Simulation summary

We ran PET-MAD-S 1.6 (machine-learned potential) on Nb5Ni (Cmmm) (at 10 GPa) and found that its lowest optical phonon at the zone centre (negative if imaginary) is 116.2 cm⁻¹.